DFT results

Compound	Symmetry	Theory	Volume [Å³ per atom]
monoclinic LuPd2Ag	No. 12	PET-OMat-S (machine-learned potential)	17.6